Calculated properties

Compound; System; Method; Remark; Result
amorphous oxide with a metal composition of In:Ga:Zn = 1:3:2; "Ga atom (bonded to 4 O; 3.22 Å from the defect) at interstitial H (charge +1; as a hydroxyl; nearest metals Zn at 2.3 Å, In at 2.6 Å, Ga at 2.8 Å, Zn at 2.9 Å and Ga at 2.9 Å)"; HSE06 on r2SCAN geometries; "such values missed their lab check; a learned potential made the glass; includes a lasting rearrangement of the glass"; ⁷¹Ga quadrupole coupling C_Q (eQV_zz/h) 22.0 MHz
indium gallium oxide (amorphous, 1 In per 5 Ga); Ga atom (bonded to 5 O at 1.91 to 2.05 Å), melt-quench model no. 3, without defects; LAK on r2SCAN geometries; "such values missed their lab check; a learned potential made the glass"; ⁷¹Ga quadrupole coupling C_Q (eQV_zz/h) 22.0 MHz
gallium zinc oxide (amorphous, 5 Ga per 1 Zn); "Ga atom (bonded to 4 O; 2.60 Å from the defect) at interstitial H (charge -1; as a hydroxyl; nearest metals Ga at 2.3 Å, Ga at 2.4 Å, Ga at 2.6 Å, Ga at 2.7 Å and Zn at 3.1 Å)"; HSE06 on r2SCAN geometries; "such values missed their lab check; a learned potential made the glass; metals trap two of the electrons"; ⁷¹Ga quadrupole coupling C_Q (eQV_zz/h) -21.7 MHz
amorphous oxide with a metal composition of In:Ga:Zn = 1:2:1; "Ga atom (bonded to 6 O; to 4 O without the defect; 3.71 Å from the defect) at an O vacancy holding two H (charge 0; as two H on metals; the missing O was bonded to 2 Ga and 1 Zn; nearest metals Ga at 1.7 Å, Zn at 2.6 Å, Ga at 2.6 Å, Ga at 3.1 Å and Ga at 3.1 Å)"; r2SCAN; "such values missed their lab check; a learned potential made the glass; includes a lasting rearrangement of the glass"; "⁷¹Ga quadrupole coupling C_Q (eQV_zz/h) -29.7 MHz; asymmetry parameter of the nuclear quadrupole interaction 0.31"
amorphous In-Ga-Zn oxide (In:Ga:Zn = 1:1:4); "Ga atom (bonded to 4 O; 3.04 Å from the defect) at an O vacancy holding one H (charge +1; as H on metal; the missing O was bonded to 2 In and 2 Zn; nearest metals In at 1.9 Å, Zn at 2.0 Å, Zn at 2.2 Å, In at 3.0 Å and Ga at 3.0 Å)"; HSE06 on r2SCAN geometries; "such values missed their lab check; a learned potential made the glass"; ⁷¹Ga quadrupole coupling C_Q (eQV_zz/h) 16.9 MHz
gallium zinc oxide (amorphous, 1 Ga per 1 Zn); "Ga atom (bonded to 4 O; 3.58 Å from the defect) at an O vacancy holding one H (charge +1; as H on metal; the missing O was bonded to 2 Ga and 1 Zn; nearest metals Zn at 1.9 Å, Ga at 2.0 Å, Ga at 3.1 Å, Zn at 3.3 Å and Zn at 3.5 Å)"; HSE06 on r2SCAN geometries; "such values missed their lab check; a learned potential made the glass"; ⁷¹Ga quadrupole coupling C_Q (eQV_zz/h) 19.4 MHz
amorphous oxide with a metal composition of In:Ga:Zn = 1:4:1; "Ga atom (bonded to 5 O; 3.35 Å from the defect) at interstitial H (charge +1; as a hydroxyl; nearest metals Ga at 2.4 Å, In at 2.7 Å, Ga at 3.0 Å, Zn at 3.1 Å and Ga at 3.4 Å)"; LAK on r2SCAN geometries; "such values missed their lab check; a learned potential made the glass"; ⁷¹Ga quadrupole coupling C_Q (eQV_zz/h) -11.6 MHz
amorphous oxide with a metal composition of In:Ga:Zn = 2:3:1; "Ga atom (bonded to 4 O; 2.86 Å from the defect) at interstitial H (charge +1; as a hydroxyl; nearest metals Ga at 2.3 Å, Ga at 2.5 Å, Ga at 2.5 Å, Ga at 2.9 Å and Zn at 3.0 Å)"; HSE06 on r2SCAN geometries; "such values missed their lab check; a learned potential made the glass; includes a lasting rearrangement of the glass"; ⁷¹Ga quadrupole coupling C_Q (eQV_zz/h) -25.8 MHz
amorphous Ga2O3; "Ga atom (bonded to 4 O; 2.71 Å from the defect) at an O vacancy (charge +2; the missing O was bonded to 3 Ga; nearest metals Ga at 1.4 Å, Ga at 2.0 Å, Ga at 2.3 Å, Ga at 2.7 Å and Ga at 3.3 Å)"; LAK on r2SCAN geometries; "such values missed their lab check; a learned potential made the glass"; ⁷¹Ga quadrupole coupling C_Q (eQV_zz/h) -7.9 MHz
amorphous Ga-Zn oxide (Ga:Zn = 1:5); Ga atom (bonded to 4 O at 1.82 to 1.95 Å), defect-free, quenched sample 3; LAK on r2SCAN geometries; "such values missed their lab check; a learned potential made the glass"; ⁷¹Ga quadrupole coupling C_Q (eQV_zz/h) 22.6 MHz
amorphous InGaZnO4 of low density (4.75 g/cm³); "Ga atom (bonded to 5 O; to 4 O without the defect; 3.71 Å from the defect) at an O vacancy with one H 4.1 Å away (charge +1; as H on metal; the missing O was bonded to 2 Ga and 1 Zn; the metals nearest to the vacant site are Zn at 2.0 Å, Ga at 2.5 Å, Ga at 3.3 Å, In at 3.6 Å and In at 3.7 Å)"; LAK on r2SCAN geometries; "such values missed their lab check; a learned potential made the glass; includes a lasting rearrangement of the glass; the sign means little, as η is near 1"; ⁷¹Ga quadrupole coupling C_Q (eQV_zz/h) -20.9 MHz
indium gallium oxide (amorphous, 2 In per 1 Ga); "Ga atom (neighbours O at 1.83, 1.86, 1.86, 2.02 and 2.34 Å; nearest metal In at 3.11 Å; 3.08 Å from the defect) at interstitial H (charge +1; as a hydroxyl; nearest metals Ga at 2.4 Å, In at 2.6 Å, Ga at 2.8 Å, Ga at 2.9 Å and In at 3.0 Å)"; LAK on r2SCAN geometries; "such values missed their lab check; a learned potential made the glass"; "⁷¹Ga quadrupole coupling C_Q (eQV_zz/h) 26.8 MHz; asymmetry parameter of the nuclear quadrupole interaction 0.02"
gallium zinc oxide (amorphous, 1 Ga per 2 Zn); "Ga atom (bonded to 4 O; 3.47 Å from the defect) at an O vacancy holding one H (charge +1; as H on metal; the missing O was bonded to 1 Ga and 2 Zn; nearest metals Ga at 1.7 Å, Zn at 2.0 Å, Zn at 2.1 Å, Ga at 3.0 Å and Zn at 3.4 Å)"; LAK on r2SCAN geometries; "such values missed their lab check; a learned potential made the glass"; ⁷¹Ga quadrupole coupling C_Q (eQV_zz/h) 8.4 MHz
gallium zinc oxide (amorphous, 2 Ga per 1 Zn); "Ga atom (with a share of the trapped electrons; neighbours O at 1.89, 1.90 and 1.97 Å; nearest metal Ga at 2.43 Å; 1.75 Å from the defect) at an O vacancy holding one H (charge -1; as H on metal; the missing O was bonded to 3 Ga; nearest metals Ga at 1.2 Å, Ga at 1.8 Å, Ga at 2.8 Å, Ga at 2.9 Å and Zn at 3.5 Å)"; LAK on r2SCAN geometries; "such values missed their lab check; a learned potential made the glass; metals trap two of the electrons"; "⁷¹Ga quadrupole coupling C_Q (eQV_zz/h) -27.2 MHz; asymmetry parameter of the nuclear quadrupole interaction 0.70"
indium gallium oxide (amorphous, 1 In per 2 Ga); "Ga atom (neighbours O at 1.80, 1.81, 1.83 and 1.93 Å; nearest metal Ga at 2.82 Å; 2.68 Å from the defect) at an O vacancy (charge +2; the missing O was bonded to 2 Ga; nearest metals Ga at 1.9 Å, Ga at 2.7 Å, Ga at 2.8 Å, In at 2.8 Å and Ga at 3.1 Å)"; LAK on r2SCAN geometries; "such values missed their lab check; a learned potential made the glass"; "⁷¹Ga quadrupole coupling C_Q (eQV_zz/h) 24.8 MHz; asymmetry parameter of the nuclear quadrupole interaction 0.27"
amorphous In-Ga-Zn oxide (In:Ga:Zn = 5:1:6); "Ga atom (bonded to 5 O; 2.95 Å from the defect) at interstitial H (charge -1; as H on metal; nearest metals In at 1.8 Å, Ga at 2.2 Å, Zn at 2.6 Å, Zn at 2.7 Å and Ga at 2.9 Å)"; HSE06 on r2SCAN geometries; "such values missed their lab check; a learned potential made the glass; usually not the lowest form at this charge"; ⁷¹Ga quadrupole coupling C_Q (eQV_zz/h) 14.6 MHz
indium gallium oxide (amorphous, 3 In per 1 Ga); Ga atom (bonded to 5 O at 1.87 to 2.02 Å), melt-quench model no. 6, without defects; LAK on r2SCAN geometries; "such values missed their lab check; a learned potential made the glass"; ⁷¹Ga quadrupole coupling C_Q (eQV_zz/h) -14.3 MHz
amorphous In-Ga-Zn oxide (In:Ga:Zn = 1:3:6); "Ga atom (bonded to 5 O; to 4 O without the defect; 3.30 Å from the defect) at interstitial H (charge +1; as a hydroxyl; nearest metals Zn at 2.3 Å, Zn at 2.4 Å, Zn at 2.5 Å, Zn at 2.6 Å and In at 2.8 Å)"; LAK on r2SCAN geometries; "such values missed their lab check; a learned potential made the glass; includes a lasting rearrangement of the glass"; ⁷¹Ga quadrupole coupling C_Q (eQV_zz/h) -15.0 MHz